DFT-r2SCAN predicts that the (10-1) surface of LaN2 (space group C2/c) has a surface energy per unit area of 0.8 J/m^2. DFT-r2SCAN gives a hexagonal Ag3Mg13(111) slab (space group P-6m2) a surface energy per unit area of 0.8 J/m^2. r2SCAN+rVV10 predicts that a cubic LiCs2SbCl6(221) slab (space group Fm-3m) has a surface energy per unit area of 0.3 J/m^2. In the lab, Al2O3 (R-3c) shows a mean surface energy of 1 J/m² (from equilibrium with liquid nickel, sessile drop). r2SCAN+rVV10 predicts that the (01-12) surface plane of corundum (Al2O3) has a surface energy per unit area of 2.2 J/m^2. DFT-r2SCAN gives the (121) surface of Zr3Fe4Si4 (space group Immm) a surface energy per unit area of 1.9 J/m^2. r2SCAN+rVV10 predicts that a monoclinic N2S3O(100) slab (space group Cc) (remark: perhaps lowered by a distortion) has a surface energy per unit area of 0.2 J/m^2. DFT-r2SCAN gives the (010) surface of Ag16Ga8B8SeS31 (space group P1) a surface energy per unit area of 0.3 J/m^2. DFT-r2SCAN predicts that a monoclinic InNi2Ge(10-1) slab (space group P21/m) (spin-unpolarized) has a surface energy per unit area of 1.2 J/m^2. r2SCAN+rVV10 predicts that a monoclinic HfTe4(001) slab (space group P21/m) has a surface energy per unit area of 0.1 J/m^2. DFT-r2SCAN gives a cubic Tc2VZr(210) slab (space group Fm-3m) a surface energy per unit area of 2.8 J/m^2. DFT-r2SCAN predicts that a rhombohedral Zr6ON(11-26) slab (space group R32) has a surface energy per unit area of 1.8 J/m^2. r2SCAN+rVV10 gives an orthorhombic ZnBa2P2(130) slab (space group Ibam) a surface energy per unit area of 0.6 J/m^2. DFT-r2SCAN predicts that an alpha-Ta5Si3(321) slab has a surface energy per unit area of 2.7 J/m^2. DFT-r2SCAN gives a tetragonal Ta8Ti(110) slab (space group I4/mmm) a surface energy per unit area of 2.4 J/m^2. DFT-r2SCAN gives the (131) surface of YTl2 (space group Cmmm) a surface energy per unit area of 0.7 J/m^2. DFT-r2SCAN gives a L21 GaTaNi2(111) slab (spin-unpolarized) a surface energy per unit area of 2.1 J/m^2.